{"compound": "Sc2ZrNiCu2Al3", "space_group": "Amm2", "system": "+1.5% (100) biaxial strain", "method": "r2SCAN meta-GGA", "calculated band gap [eV]": 0.0}
{"compound": "CIn4Cl6O", "space_group": "R3m", "system": "at 1 gigapascals", "method": "GW (G0W0 from HSE06)", "calculated band gap [eV]": 3.7}
{"compound": "ZrGe2SSe5", "space_group": "Cm", "method": "TASK", "calculated band gap [eV]": 0.7}
{"compound": "Hg3ZnS2Se2", "space_group": "Cmm2", "system": "-2% uniaxial strain along [100]", "method": "r2SCAN meta-GGA", "remark": "doubtful: the gap is so narrow that the bands may be crossed or inverted", "calculated band gap [eV]": 0.1}
{"compound": "orthorhombic tridymite (SiO2)", "space_group": "C2221", "system": "+1% uniaxial strain parallel to [100]", "method": "HSE06 hybrid DFT", "calculated band gap [eV]": 7.4, "lab value": "unstrained SiO2 (amorphous, fused silica): band gap 9.0 eV (298 K)"}
{"compound": "CoAl8", "space_group": "I4/mmm", "method": "HSE06 hybrid DFT", "calculated band gap [eV]": 0.0}
{"compound": "MgPb2Zn3Te6", "space_group": "Pmm2", "system": "same cell size and shape as MgCd2Zn3Te6", "method": "DD-r²SCANH", "calculated band gap [eV]": 1.5}
{"compound": "MoGeO4", "space_group": "P-421m", "method": "r2SCAN meta-GGA", "calculated band gap [eV]": 0.0}